First-principles data

When nonpolar orthorhombic Pbcn HfO2 co-doped with 3.12% Sc on the cation sublattice and 1.56% F on the anion sublattice (fully relaxed Hf31ScO63F supercell, one special quasi-random structure) is calculated with r2SCAN (remark: not checked against measurements), the shortest pseudocubic lattice parameter is 4.905 Å, the intermediate pseudocubic lattice parameter is 5.224 Å and the max(apc, bpc, cpc) is 5.739 Å. We ran HSE06 on monoclinic (P21/c) ZrO2 where Y and Ga occupy 6.25% and 6.25% of the cation sites and compensating vacancies occupy 3.12% of the O sites (fully relaxed Zr28Y2Ga2O62 supercell, one special quasi-random structure) (remark: not checked against measurements) and found that its shortest pseudocubic lattice parameter is 5.180 Å, its intermediate pseudocubic lattice parameter is 5.192 Å and its max(apc, bpc, cpc) is 5.316 Å.